## OH-terminated α-cristobalite SiO2(101) with 4.9 single Si-OH groups per nm², band of the Se-H stretch of SeH bonded to Hf (one mode per cell) at the reacting site after the step O-HfCl3* + H2Se → O-HfCl2(SeH)* + HCl (earlier: HfCl4 binds at O-H and loses Cl as HCl), A_cell = 1.6 nm²
HSE06-D3(BJ) results
remark: the product may have lower forms
d_avg of the bonds involved in the stretching mode: 1.466 Å